crystal & symmetry & system & method & formation energy [eV/atom] \\
\hline
Co2TiSc3 & Fd-3m, #227 & - & r2SCAN meta-GGA & -0.20 \\
RbFe(S2O3)2 & C2/m & - & r2SCAN+U & -1.29 \\
U2TaC2 & C2/m & no spin & r2SCAN meta-GGA & -0.44 \\
MoFeF6 & R-3, #148 & - & r2SCAN+rVV10 & -2.66 \\
VFeO3 & C2/m, #12 & - & r2SCAN meta-GGA & -2.15 \\
BaNa & Cmcm, #63 & - & GGA-PBE & 0.02 \\
TiLuGe & I4/mmm, #139 & non-spin-polarized & r2SCAN meta-GGA & -0.72 \\
ScHSe & P-6m2, #187 & - & r2SCAN+rVV10 & -1.45 \\
Hf2SeS3 & P3m1, #156 & - & DFT-LDA & -1.54 \\
HfFeKTe4 & Cm, #8 & - & r2SCAN meta-GGA & -0.71 \\
Cr2ClF5 & I41md, #109 & - & r2SCAN+U & -2.73 \\
GaBa2SbO6 & Fm-3m, #225 & - & r2SCAN meta-GGA & -2.42 \\